First-principles data

## Cu2O in Fd-3m
r2SCAN results
theoretical density: 3.24 g/cm3
cohesion energy: 3.82 eV/atom
measured: Cu2O (Pn-3m): cohesive energy 3.77 eV per atom (heats of formation); Cu2O (cubic, Pn-3m): density 6 g/cm³

## WSBr4 in I4
r²SCAN+rVV10 results
theoretical density: 4.87 g/cm3
energy relative to competing phases: 26 meV per atom
cohesion energy: 3.45 eV/atom
measured: WSBr4 (P21/c): density 5.06 g/cm³ (single crystal, X-ray density, X-ray diffraction)

## BaCrF4 in I4/mcm
PBE results
theoretical density: 4.20 g/cm3
cohesion energy: 4.86 eV/atom

## β-SrCN2
r²SCAN+rVV10 results
theoretical density: 3.12 g/cm3
cohesion energy: 5.82 eV/atom

## BaMgTeSe in #186
r²SCAN+rVV10 results
theoretical density: 4.26 g/cm3
energy relative to competing phases: 160 meV per atom
cohesion energy: 3.94 eV/atom

## CsInH4 in #121
r2SCAN results
theoretical density: 2.81 g/cm3
energy relative to competing phases: 46 meV per atom
cohesion energy: 2.20 eV/atom

## LaAgAu in #107
r2SCAN results
theoretical density: 10.23 g/cm3
energy relative to competing phases: 88 meV per atom
cohesion energy: 3.96 eV/atom
Fermi-level density of states: 0.50 per eV per atom

## LiMgMn2Ni4 in #123
r2SCAN results
theoretical density: 6.45 g/cm3
energy relative to competing phases: 63 meV per atom
cohesion energy: 3.69 eV/atom
Fermi-level density of states: 0.27 per eV per atom

## full-Heusler Fe2NbGa in Fm-3m, no spin
r2SCAN results
theoretical density: 9.01 g/cm3
cohesion energy: 4.75 eV/atom

## Sc3Au4C in #71
r2SCAN results
theoretical density: 10.95 g/cm3
energy relative to competing phases: 229 meV per atom
cohesion energy: 4.75 eV/atom
Fermi-level density of states: 0.32 per eV per atom

## Li2NiAl2O5 in #8
r2SCAN results
theoretical density: 4.24 g/cm3
energy relative to competing phases: 59 meV per atom
cohesion energy: 5.47 eV/atom

## Ni3AlO3N in #221
r2SCAN results
theoretical density: 6.26 g/cm3
energy relative to competing phases: 377 meV per atom
cohesion energy: 4.95 eV/atom